formula & space group & case & method & remark & result \\
\hline
cubic Cu & No. 225 & random substitution of copper by arsenic, concentration of 2.9 per 100 host sites & LDA on PBEsol geometries & - & density of states at the Fermi level 0.29 states/(eV atom) \\
NiSi & Pnma & free-standing 1.28 nm thick (100) film, 20 atomic layers, both faces Si-terminated and cut 0.87 Å above the next Ni layer, with 5.4 N atoms/nm² adsorbed in an ordered layer on the top face & RPBE on rescaled r²SCAN geometries & partly reconstructed from the ideal cut; functionals differ widely on its moments & density of states at the Fermi level (per atom of the conductor) 0.504 states/(eV atom) \\
cubic Rh & No. 225 & random substitution of rhodium by germanium, concentration of 5.8 per 100 host sites & r²SCAN on PBEsol geometries & - & density of states at the Fermi level 1.1 states/(eV atom) \\
amorphous Ni30Al45N25 & - & melt-quenched & LDA on PBEsol geometries & its elements have begun to separate, so it may depend on the cell's size; not fully relaxed; a learned potential made the glass & density of states at the Fermi level 0.31 states/(eV atom) \\
tetragonal Al3 Zr1 & No. 139 & F atoms dispersed at random in the lattice interstices, D0₂₃-type, 5.8 for every 100 host lattice sites & DFT-PBEsol & - & density of states at the Fermi level 0.29 states/(eV atom) \\
orthorhombic Ir1 Si1 & No. 62 & freestanding [010]-oriented nanowire, 1.05 nm in diameter,, modeled as a periodic Ir$_{10}$Si$_{10}$ cell of 20 atoms & DFT-r2SCAN & magnetic here, unlike the bulk, perhaps spuriously; functionals differ widely on its moments; its moments gain little, and may vanish with more k-points & density of states at the Fermi level 0.522 states/(eV atom) \\
trigonal Al3 Pd2 & No. 164 & unsupported 0.52-nm-thick nanosheet with (0001) faces, made, 5 atomic planes, both surfaces ending in Al 1.02 Å above the adjacent Pd plane as cut & PBEsol + non-self-consistent spin-orbit coupling on rescaled r²SCAN geometries & - & density of states at the Fermi level 0.275 states/(eV atom) \\
NiAl & Pm-3m & randomly placed Mo atoms on Ni sites, 6.1 per 100 lattice sites, or 12% of the Ni sites & DFT-PBEsol & - & density of states at the Fermi level 0.46 states/(eV atom) \\
a-Co$_{35}$Al$_{65}$ & - & melt-quenched, ferromagnetic initial moments & r²SCAN on PBEsol geometries & this functional tends to overestimate metals' moments; a learned potential made the glass & density of states at the Fermi level 0.40 states/(eV atom) \\
CuAl2 & I4/mcm & randomly placed Si atoms on Al sites, 6.2 per 100 lattice sites, or 9% of the Al sites & r²SCAN on PBEsol geometries & - & density of states at the Fermi level 0.29 states/(eV atom) \\
cubic Co1 Si2 & No. 225 & random substitution of cobalt by nickel, 5.8 defects per 100 lattice sites, i.e. 17% of the Co sublattice & LDA on PBEsol geometries & - & density of states at the Fermi level 0.28 states/(eV atom) \\
hexagonal Co & No. 194 & unsupported 1.1-nm-thick nanosheet with (11$\bar{2}$0) faces, made, 9-layer slab & RPBE on rescaled PBEsol geometries & a lower magnetic state may have been missed & density of states at the Fermi level 0.932 states/(eV atom) \\